compound  space group  system  method  remark  result
tetragonal (P42/nmc) ZrO2 with Mg on 6.25% of the cation sites and W on 6.25% of the cation sites  -  stress-free, one quasi-random Zr28Mg2W2O64 cell  r2SCAN+rVV10  this method missed its lab check; the tetragonal cell is distorted, and is tetragonal only on average  relative energy with respect to the ferroelectric Pca2_1 phase 8.4 meV per formula unit
clean InP(110) surface  -  etch step (*Cl)(*PCl)InCl2 → the surface without it + InCl3(g) (InCl3 leaving; once the site has reacted with 3 Cl2), lateral cell area of 1.47 nm²  r2SCAN+rVV10  -  ZPE correction to the reaction energy with products fully separated -0.03 eV
amorphous In-Ga-Zn-O (In:Ga:Zn = 1:1:2)  -  O atom (bonded to 3 In and 1 Zn; 3.12 Å from the defect) at an O vacancy holding two H (charge +2; as one H on metal and a hydroxyl; the missing O was bonded to 1 Ga and 2 Zn; nearest metals Ga at 1.9 Å, Zn at 2.0 Å, Zn at 2.5 Å, Ga at 3.3 Å and Zn at 3.4 Å)  r2SCAN  not checked against measurements; a learned potential made the glass; without the cell's charged background, about 0.2 eV higher per unit of positive charge; with the core hole its sign may differ  O 1s binding energy shift in the initial-state approximation, relative to the O mean in the pristine film 0.40 eV; O 1s BE shift (initial state only, same atom, defective minus pristine) 0.31 eV
CH2C(O)CHCHCHCH* dissociation to CH2C(O)CHCHCHC* + H* at the (111) surface of platinum  -  -  RPBE//rev-vdW-DF2  -  activation energy from the adsorbed reactant 1.10 eV
germanium  -  sulfur-indium pair (S_{Ge}–In_{Ge}), at the measured lattice, charge 0, spin 1/2, about C3v symmetry, nucleus: Ge with 4 Ge at 2.45 to 2.46 Å, 3.92 Å from the atom with the most spin, mean of 6 alike  r2SCAN on HSE06 geometries  the cell is far too small for this state; sensitive to the k-mesh  N↑ − N↓ in the atom's Voronoi cell 0.016 electrons
Ru2Al3  I4/mmm  Os2Al3-type structure, in shear on (001) along [010], other stresses relaxed  r2SCAN  -  true shear stress at a shear strain of 1.4% 1.75 GPa; true shear stress at a shear strain of 3.5% 4.37 GPa; true shear stress at a shear strain of 7% 8.61 GPa; true shear stress at a shear strain of 10.5% 12.4 GPa; true shear stress at a shear strain of 14% 15.5 GPa; true shear stress at a shear strain of 17.5% 17.1 GPa
a shorted capacitor of polar (Pca21) HfO2 (111) between Ru(0001) electrodes  -  6 cation planes thick, hcp Ru strained to fit the film, abrupt single-domain model, polarization counted from cubic fluorite, with 1/2 O removed and 1/2 N added for each outermost cation at its top interface, polarized away from the top interface  TASK on r2SCAN+rVV10 geometries  not checked against measurements  n-type Schottky barrier shift at the top interface with respect to the stoichiometric case -0.11 eV
reaction AlH3(N(CH3)3)* → AlH3* + N(CH3)3* on Al/Cu-terminated η2-CuAl(001) (axes b < c < a)  -  -  RPBE//rev-vdW-DF2  this method puts whole depositions too far uphill  ΔE_rxn (species adsorbed separately) 0.21 eV
bare (111)-oriented silver surface  -  ordered monolayer of the carboxylic acid C12H24O3 (R-COOH → RCOO* + ½ H2, R = 11-hydroxyundecyl), areal density 5.56 nm⁻², 2-molecule supercell  BEEF-vdW on rev-vdW-DF2 geometries  not checked against measurements  reaction energy per molecule relative to the uncoated surface and gas-phase molecules (negative = favorable) -0.63 eV; bare-substrate work function 4.65 eV
surface reaction AlH(CH3)2Cl_ads → AlH(CH3)2_ads + Cl_ads on RuAl(110), Al/Ru termination  -  -  rev-vdW-DF2  this method puts whole depositions too far uphill  ΔE_rxn (species adsorbed separately) -0.52 eV
Mo3Si  Pm-3n  Al on Mo's site, rich limits set by the pure elements or spontaneous vacancies, ignoring other compounds  PBEsol on r2SCAN geometries  not checked against measurements  solution energy of Al under Mo-rich conditions, relative to bulk Al 0.98 eV; solution energy of Al under Si-rich conditions, relative to bulk Al 0.49 eV
ligand redistribution SiH2I2(g) + SiCl4(g) → SiHClI2(g) + SiHCl3(g)  -  -  PW6B95-D3(BJ)//ωB97X-D3(BJ)  not checked against measurements  Δ‡H at 298 K (singlet PES, referenced to separated reactants) 162.3 kJ/mol
wurtzite ZnO  P63mc  Os on Zn's site, charge +3, spin 1/2, about Cs symmetry, nucleus: O with 3 Zn at 1.97 to 2.00 Å and 1 Os at 2.07 Å, 2.07 Å from the atom with the most spin  HSE06  -  isotropic ¹⁷O HFCC 2.51 MHz; ¹⁷O anisotropic HFCC A_aniso (A∥ = A_iso + 2A_aniso) -2.63 MHz; nuclear quadrupole coupling constant of ¹⁷O -2.41 MHz; asymmetry parameter of the electric-field-gradient (EFG) tensor 0.43; N↑ − N↓ in the atom's Voronoi cell 0.014 electrons; p contribution to the site's PAW-sphere spin magnetisation 0.001 electrons
interstitial O near the interface of HfO2 on Si(001)  -  0.7 Å into the Si from interface 1, the upper (001) face of Si against HfO2, bonded to 2 Si at charge 0, bonded to 1 Hf + 2 Si at charge -2  HSE06  one site in one model  total spin magnetization in charge state -2 0.00 μB; minimum bond length at the O atom (O–Si bond), charge state -2 1.659 angstrom; IAO charge of the O atom, charge state -2 -0.89 e
wurtzite AlN  P63mc  O on N's site next to Sc on Al's site, charge -1, atom: Sc with 3 N at 2.06 to 2.21 Å and 1 O at 2.08 Å, part of the defect  HSE06 ΔSCF on r2SCAN geometries  such values missed their lab check, which had only other elements  Sc 2p XPS chemical shift vs. Sc on the Al site (q = 0) -1.63 eV
O_N at the Σ5 (210)[001] symmetrical tilt grain boundary in B1 TiN  -  0.80 nm² per solute atom  r2SCAN  not checked against measurements  solute binding energy at the most stable site relative to a substitutional site in bulk TiN, negative if bound -0.30 eV